Calculated properties

With PET-OMAD-S (machine-learned potential), we obtain for In<sub>2</sub>AsN (P4/mmm) a formation energy referenced to the Fm-3m phases of InN and InAs of 448.8 meV atom⁻¹.
Calculations on In4As3N (Pm-3m) with vdW-DF-C09 (remark: doubtful: it includes the strain energy of another functional's geometry) yield a formation energy referenced to the Fm-3m phases of InN and InAs of 269.3 meV atom⁻¹.